Calculated properties

We ran DFT-HSE06 on GaAl<sub>5</sub>As<sub>4</sub>Sb<sub>2</sub> (P1, #1) and found that its calculated widest gap near the Fermi level is 1.588 eV and its calculated gap between filled and empty levels is 1.588 eV. We ran PBEsol+U on Ba<sub>2</sub>MnO<sub>3</sub> (C2/c, #15) (remark: not the ground state) and found that its largest spin moment on one atom is 4.535 μB. We ran DFT-r2SCAN on the (0001) surface of Mn3Sn (P63/mmc) (4.2 Å film) and found that its density of states within about 0.2 eV of the Fermi level is 0.826 states/eV per atom, its spin polarisation near the Fermi level is -42.22 % and its largest spin moment on one atom is 3.490 μB. When a sheet of Tl2O (R-3m) (1 layer) is calculated with r2SCAN+D3(BJ), the ionization potential is 5.02 eV. We ran DFT-PBEsol on PtAuGe<sub>8</sub> (C222, #21) and found that its calculated band gap is 0.00 eV. When an AuSn<sub>2</sub>(100) slab (Pbca, #61) (7.1-Å-thick slab) is calculated with DFT (LDA), the density of states within about 0.2 eV of the Fermi level is 0.460 states/eV per atom. We ran DFT-PBE on a CrB-type vanadium monoboride(001) slab (7.4-Å-thick slab) and found that its mean distance to the nearest neighbour is 1.967 Å, its distance between the film's outermost nuclei is 5.822 Å and its shortest distance between two atoms is 1.737 Å. When a K2NiF4-type Sr<sub>2</sub>VO<sub>4</sub>(001) slab (19.1-Å-thick slab) is calculated with MACE-MPA-0 (machine-learned potential), the surface energy is 0.57 J/m². When boron nitride (BN) (P3m1, #156) ((0001) biaxial strain, ε<sub>∥</sub> = +1%) is calculated with DFT-HSE06, the calculated widest gap near the Fermi level is 5.596 eV and the calculated gap between filled and empty levels is 5.596 eV. In the lab, unstrained BN (hexagonal (h-BN), P63/mmc) shows a band gap of 5.8 eV (reflection). When a neutral Hf vacancy (site 1 of 2) in hafnium carbide (HfC) (P6<sub>3</sub>mc, #186) (32-atom supercell) is calculated with DFT-PBE (remark: doubtful: the moment doesn't fit the electron count, so bands are partly filled on this k-mesh), the net spin moment of the cell is 1.099 μB and the largest spin moment on one atom is 0.138 μB. We ran DFT (LDA) on a rutile-type chromium dioxide(001) slab (7.2-Å-thick slab) and found that its net magnetic moment is 0.65 μB per atom. We ran optB88-vdW on vanadium on the W site in hexagonal tungsten disilicide (substituted fraction x = 1/9) and found that its calculated gap between filled and empty levels is 0.000 eV. When an ordered Mg<sub>0.5</sub>Zn<sub>0.5</sub>O(100) slab (Pmmn, #59) (7.6-Å-thick slab) is calculated with DFT-PBE, the electron affinity is 4.34 eV. When Ni2GeSi (P21/m) is calculated with DFT-PBE, the formation energy is -0.40 eV per atom. We ran DFT-r2SCAN on Ag on the Sn site in SnGe<sub>2</sub>O<sub>6</sub> (C2, #5) (substituted fraction x = 1/4) and found that its lattice constant a is 8.800 Å, its lattice constant b is 4.943 Å, its lattice constant c is 6.011 Å, its mean distance from the doped site to its 4 nearest neighbours is 2.014 Å and its change in volume per atom is -1.299 %. We ran DFT-HSE06 on Pb<sub>2</sub>OFCl (Cmme, #67) and found that its calculated band gap is 3.63 eV. When a nanosheet of CaCdBr<sub>4</sub> (C2/m, #12) (2-layer) is calculated with DFT (LDA), the cleavage energy is 0.14 J/m². When a CaMg<sub>2</sub>Sb<sub>2</sub>(10-11) slab (P-3m1, #164) (10.6-Å-thick slab) is calculated with DFT-PBEsol, the surface energy is 0.80 J/m². We ran HSE06@PBE on the (010) surface of CaPbF4 (P21/m) (3.8 Å film) and found that its calculated smallest direct gap is 6.500 eV. When an In<sub>2</sub>AlSb<sub>3</sub>(11-20) slab (P3m1, #156) (4.5-Å-thick slab) is calculated with PBE0@PBE, the ionization potential is 5.54 eV. When a nanosheet of tin monoxide (SnO) is calculated with PBE+D3, the ionization potential is 5.28 eV. We ran DFT-r2SCAN on a neutral S vacancy (site 2 of 2) in ordered MgS<sub>0.5</sub>Se<sub>0.5</sub> (R3m, #160) (32-atom supercell) and found that its calculated widest gap near the Fermi level is 1.801 eV and its calculated gap between filled and empty levels is 1.801 eV. When a GeSi<sub>5</sub>(100) slab (Imm2, #44) (3.9 Å layer with hydrogen surface passivation) is calculated with DFT-PBEsol, the calculated band gap is 1.99 eV. We ran DFT-PBE on I on the Br site in a sheet of Ge<sub>2</sub>PBr (substituted fraction x = 1/8) and found that its lattice constant a is 3.787 Å, its lattice constant b is 4.617 Å, its height between the outermost atoms is 8.877 Å, its mean distance from the doped site to its 2 nearest neighbours is 2.884 Å and its change in area per atom is 0.290 %.